HISS run on oxygen vacancy with incorporated fluorine near the interface between amorphous ZrO2 and the amorphous Al2O3 beneath it, depth in a-Al2O3 = 0.1 Å, relative to interface 1 (remark: one site in one model; shallow levels aren't counted; the defect moves or rebonds away from this site; includes a wider rearrangement of the stack) finished: most stable defect charge state with the Fermi energy at the amorphous ZrO2 valence-band edge = 3 e, most stable charge state when E_F lies at the CBM of a-ZrO2 = -1 e